Calculated properties

With r2SCAN with independent particles and G0W0's gap, where absorption reaches 1 per μm, we obtain for hexagonal Rb2Si4O9 in P63/m (gap: G0W0, wavelength: 193, thickness: 500) (remark: by direct transitions alone, 1.29 eV above the indirect gap) a photon energy at which the absorption coefficient reaches 1 μm⁻¹ of 9.56 eV.
Calculations on defect chalcopyrite CdAl2S4 in I-4 with r2SCAN+rVV10 yield a shear modulus of 23 GPa and a tensile modulus of 60 GPa.
With r²SCAN, we obtain for a monoclinic FeCoSi2(201) slab in P21 a surface formation energy of 2.37 J m⁻².
With HSE06, we obtain for monoclinic Ca11Al14O32 in C2 a calculated energy gap of 4.90 eV.
Calculations on monoclinic Cs3Bi2Ta3O12 in C2/m with r²SCAN yield a total magnetic moment per atom of 0.00 Bohr magnetons per atom.
With r2SCAN+U, we obtain for triclinic Ba4Mn3Ga(P2O7)4 in P1 a shear modulus of 29 GPa and a tensile modulus of 74 GPa.
Calculations on Ru2Ge3 in Pbcn with r²SCAN yield a formation energy of -0.33 eV atom⁻¹.
With r²SCAN, we obtain for orthorhombic MgReB4 in Pbam a B0 of 226 GPa.
Calculations on Ta9W12SnBi in P4/nmm with r²SCAN yield a total magnetic moment per atom of 0.00 Bohr magnetons per atom.
Calculations on orthorhombic Gd2O2(CO3) in Pnma with r²SCAN yield a total magnetic moment per atom of 0.00 Bohr magnetons per atom.
Calculations on Ba2ScInSe5 in Cmc21 with r2SCAN+rVV10 yield a formation energy of -1.85 eV atom⁻¹.
Calculations on W7Te12S14 in P3 with r²SCAN yield a total magnetic moment per atom of 0.00 Bohr magnetons per atom.